Simulation summary

Calculations on Co3Fe (Immm) with r2SCAN yield a K0 of 202 GPa.
Calculations on C6Ca (P6_3/mmc) with r2SCAN yield an unscreened Drude plasma energy of 5.99 eV, a lowest principal unscreened plasma frequency of 3.40 eV, a lowest plasmon energy of 3.94 eV, a photon-energy span of the clear window above the plasmon of 0.00 eV, a −ε′/ε″ (633 nm) of 2.8 and a fraction of incident sunlight absorbed by an opaque specimen of 29 %.